When Ti3NbSi2Ge2 (Pmmm, no. 47) is calculated with WC (remark: doubtful: it includes the strain energy of another functional's geometry), the ΔEf is -0.50 eV/atom.
We ran DFT-PBE on Si2As2O (Cmc2_1, no. 36) (remark: doubtful: it includes the strain energy of another functional's geometry) and found that its ΔEf is -0.65 eV/atom.